aqueous oxidation of the Si-P bond of SiH2(OH)-PH2 (a cluster model of phosphorus-doped silicon) by H2SO5, 3 further explicit waters, etchant at 1 mol/L, its parts already together, multistep oxidation
functional: LC-ωPBE-D3(BJ)/SMD//B3LYP-D4
remark: this method missed its lab check; the change with temperature is unreliable; B3LYP-D4 and ωB97M-V disagree, so the saddle may be misplaced
common logarithm of the transition-state theory (TST) rate per bond per second with 1 molar pre-associated etchant at 80 °C: -3.5
common logarithm of the transition-state theory (TST) rate per bond per second with 1 molar pre-associated etchant at 130 °C: -2.6

F⁻-mediated scission of Si-N in SiF2-NH of ring SiF2NH(SiH2NH) (cluster model for silicon nitride) in water, 3 further explicit waters, etchant at 1 mol/L, associative path
functional: PBE0-D3(BJ)/SMD//B3LYP-D4
remark: this method missed its lab check; the change with temperature is unreliable; ωB97M-V's Si-N barriers are far below those from measured etch rates
decadic logarithm of the Eyring–Polanyi rate per bond in s⁻¹ at 80 °C with etchant at 1 mol dm⁻³: 6.4

aqueous Si–Ge oxidation reaction between H2SO5 and the SiH(GeH3)(OH)–GeH3 molecular cluster model of SiGe, 3 further explicit waters, etchant at 1 mol/L, its parts already together, multistep oxidation
functional: ωB97M-V/C-PCM//B3LYP-D4
remark: this method missed its lab check; the change with temperature is unreliable; probably too high, as this functional overestimates saddles with a long O-O bond; ωB97M-V's barriers for Ge and SiGe are far above those from measured etch rates
common logarithm of the transition-state theory (TST) rate per bond per second with 1 molar pre-associated etchant at 80 °C: -3.9
common logarithm of the transition-state theory (TST) rate per bond per second with 1 molar pre-associated etchant at 130 °C: -2.9

aqueous Ge–Si oxidation reaction between H2SO5 and the GeH3–SiH3 molecular cluster model of SiGe, 3 further explicit waters, etchant at 1 mol/L, its parts already together, one-step oxidation
functional: LC-ωPBE-D3(BJ)/SMD//B3LYP-D4
remark: this method missed its lab check; the change with temperature is unreliable; ωB97M-V's barriers for Ge and SiGe are far above those from measured etch rates
common logarithm of the transition-state theory (TST) rate per bond per second with 1 molar pre-associated etchant at 80 °C: -10.0
common logarithm of the transition-state theory (TST) rate per bond per second with 1 molar pre-associated etchant at 130 °C: -8.2

the aqueous cleavage of the Si-P bond of Si(OH)3-PH2 (a cluster model of phosphorus-doped silicon) by HF, 3 further explicit waters, etchant at 1 mol/L, associative path
functional: DLPNO-CCSD(T)/CBS//B3LYP-D4 plus ωB97M-V/SMD solvation
remark: this method missed its lab check; the change with temperature is unreliable
decadic logarithm of the Eyring–Polanyi rate per bond in s⁻¹ at 80 °C with etchant at 1 mol dm⁻³: 0.7

the aqueous cleavage of the Si-Si bond of SiF3-Si(SiH3)2GeH3 (a cluster model of SiGe) by HF, 3 further explicit waters, etchant at 1 mol/L, associative path
functional: PBE0-D3(BJ)/SMD//B3LYP-D4
remark: this method missed its lab check; the change with temperature is unreliable; B3LYP-D4 and ωB97M-V disagree, so the saddle may be misplaced
decadic logarithm of the Eyring–Polanyi rate per bond in s⁻¹ at 80 °C with etchant at 1 mol dm⁻³: -3.2

Hf–O bond cleavage of the Hf(OH)3–OAl(OH)2(H2O) cluster (a doped/mixed HfO2 model) by HF2⁻ in water, 3 further explicit waters, etchant at 1 mol/L, a path on which the metal first binds the new group
functional: LC-ωPBE-D3(BJ)/SMD//B3LYP-D4
remark: this method missed its lab check; the change with temperature is unreliable; the metal has fewer neighbors than in many solids, so may react far more easily than its film; the metal may hold too few waters; ωB97M-V's barriers on metals are below measured ones; forms with a further bridge, which can be much lower, were left out
decadic logarithm of the Eyring–Polanyi rate per bond in s⁻¹ at 80 °C with etchant at 1 mol dm⁻³: 6.3

Si–Si hydrolysis of SiH(SiH3)(OH)-SiH3 (silicon cluster model, aqueous, NH3-assisted), 3 further explicit waters, etchant at 1 mol/L, associative path
functional: PBE0-D3(BJ)/SMD//B3LYP-D4
remark: this method missed its lab check; the change with temperature is unreliable
decadic logarithm of the Eyring–Polanyi rate per bond in s⁻¹ at 80 °C with etchant at 1 mol dm⁻³: 3.4